First-principles data

CsK₂AgO₂ (I4/mmm, tetragonal)
functional: PBEsol
static k value: 12.9